First-principles data

Calculations on a neutral vacancy on the hydrogen sublattice (VH) (site 1 of 2) in trigonal Mg₃H₄O₅ (space group P3̄m1) (48-atom cell) with PBE+D3 yield a net spin moment of the cell of 1 μB and a largest spin moment on one atom of 0.722 μB.